Ti<sub>6</sub>O<sub>2</sub>N [P-31m] by r2SCAN => formation enthalpy -1.79 eV per atom
Ta<sub>2</sub>Ru<sub>3</sub>Cd<sub>2</sub> [I4/mmm] by r2SCAN => formation enthalpy -0.32 eV per atom
Heusler Ru<sub>2</sub>TiAl, neutral vacant Ru site by r2SCAN => vacancy-induced Δμ<sub>tot</sub> 0.00 μB
La<sub>2</sub>Se<sub>2</sub>S [Pnma] by HSE06 => calculated min. direct gap 1.39 eV, calculated band gap with SOC 1.33 eV
TiVB<sub>2</sub>C [R-3m] by r2SCAN => shear modulus 234 GPa, Young's modulus (Y) 546 GPa
V<sub>5</sub>HTe<sub>4</sub> [I4/m] by PBEsol => formation enthalpy -0.34 eV per atom
NdNiGe [I4<sub>1</sub>md] by PBEsol (remark: 4f moments left out) => net magnetic moment μ 0.00 μB per atom
OsIrAl<sub>3</sub> [I4mm] by r2SCAN => D<sub>calc</sub> 11.26 g cm⁻³, formation energy ΔE<sub>cp</sub> relative to the most competing phases 56 meV per atom, cohesive energy per atom 5.94 eV per atom, D(E<sub>F</sub>) 0.25 per eV per atom
KSc2ThTe2 [P4/mmm] by r2SCAN => D<sub>calc</sub> 5.97 g cm⁻³, formation energy ΔE<sub>cp</sub> relative to the most competing phases 51 meV per atom, cohesive energy per atom 4.18 eV per atom, D(E<sub>F</sub>) 0.63 per eV per atom
Sn<sub>3</sub>WS<sub>5</sub> [Pc] by HSE06+D3 => calculated band gap E<sub>g</sub> 0.91 eV
LiCu<sub>5</sub>P<sub>2</sub>S<sub>8</sub> [Pm] by r2SCAN => average volume per atom 17.5 Å^3/atom
NaTi7V7O24(SO4) [P1] by r2SCAN+U => compression modulus 113 GPa
Ir3Te2Se6 [R-3] by r2SCAN => formation enthalpy -0.30 eV per atom
Tl3InZr2O10 [P21/m] by HSE06 => calculated band gap E<sub>g</sub> 1.74 eV
Au5In [R32] by r2SCAN+rVV10 => formation enthalpy -0.10 eV per atom
La<sub>3</sub>SmInSbAs<sub>3</sub> [P4/nmm] by r2SCAN => D<sub>calc</sub> 6.36 g cm⁻³, formation energy ΔE<sub>cp</sub> relative to the most competing phases 31 meV per atom, D(E<sub>F</sub>) 0.17 per eV per atom
KLiCdTe<sub>2</sub> [Cmc2<sub>1</sub>] by r2SCAN+rVV10 => compression modulus 24 GPa
GaAsO<sub>4</sub> [P2/c] by HSE06 => calculated min. direct gap 5.39 eV, calculated band gap with SOC 5.33 eV
RhTaO<sub>4</sub> [Pnc2] by derived from HSE06, and from the study of doping limits (r2SCAN, against HSE06's band edges) => energy difference between the n-type and p-type doping limits 0.75 eV
CaBePF [P4/nmm] by HSE06 => average volume per atom 14.6 Å^3/atom
RbNaCaLu<sub>4</sub>O<sub>8</sub> [P2/c] by r2SCAN => average volume per atom 15.8 Å^3/atom
Zn<sub>2</sub>NiRe<sub>2</sub>TeO<sub>14</sub> [P-31c], (0001) face by r2SCAN+rVV10 => semilocal ionisation potential IP = E<sub>vac</sub> − E<sub>V</sub> 9.31 eV, semilocal electron affinity χ = E<sub>vac</sub> − E<sub>C</sub> 7.62 eV
B2 NiIn by r2SCAN => mean formation energy of a set of vacancies 0.08 eV
Mg<sub>32</sub>Te<sub>31</sub> [Pm-3m], no spin by r2SCAN+rVV10 => D<sub>calc</sub> 4.75 g cm⁻³, cohesive energy per atom 3.11 eV per atom, D(E<sub>F</sub>) 0.082 per eV per atom